{"compound": "TeO3", "space_group": "Pnma", "method": "HSE06", "net spin moment [μ_B/atom]": 0.0}
{"compound": "CeP2O7", "space_group": "Pa-3", "method": "r2SCAN+U", "heat of formation [eV/atom]": -2.9}
{"compound": "Sc3Ti13C8", "space_group": "P-3m1", "method": "r2SCAN", "K0 [GPa]": 134}
{"compound": "HfMnAs", "space_group": "Pnma", "method": "r2SCAN", "density [g/cm^3]": 10.71, "E_hull (compound itself excluded from the hull) [meV atom⁻¹]": 5, "cohesive energy Ec [eV/atom]": 4.92, "electronic density of states at the Fermi level N(EF) [per eV per atom]": 0.56}
{"compound": "Li2Zn2GaAlAs4", "space_group": "I-42m", "system": "(001) surface", "method": "r2SCAN", "γ_surf [J m⁻²]": 0.8}
{"compound": "HfFeCo2", "space_group": "P4/mmm", "method": "r2SCAN", "maximum magnetic moment on an individual atom [μB]": 3.19, "magnetization [T]": 1.23, "absolute DOS spin polarization at EF [%]": 46, "energy change from FM to the most stable non-FM ordering [meV per magnetic atom]": 14}
{"compound": "ReOsSi2P", "space_group": "Pbcn", "method": "r2SCAN", "net spin moment [μ_B/atom]": 0.0}
{"compound": "GaSn2Bi (001) surface", "space_group": "I-42d", "method": "RPBE", "γ_surf [J m⁻²]": 0.3}
{"compound": "Ti2TaNbC4", "space_group": "P2/c", "system": "(10-1) surface", "method": "r2SCAN", "workfunction [eV]": 3.8}
{"compound": "Nb4C3 (22-1) surface", "space_group": "C2/c", "method": "r2SCAN+rVV10", "workfunction [eV]": 3.5}
{"compound": "Lu2SnS4 (101) surface", "space_group": "Pnma", "method": "RPBE", "remark": "relaxed again into space group Fd-3m, with a volume 14% larger than its try's", "RPBE Ead(H2O) [eV]": -0.97}
{"compound": "Sc2HfO5 (-112) surface", "space_group": "P-1", "system": "against: GaAs", "method": "HSE06, as a correction to r2SCAN", "E_vac − E_VBM (HSE06) [eV]": 7.51, "depth of the HSE06 conduction band minimum below the vacuum level [eV]": 1.79}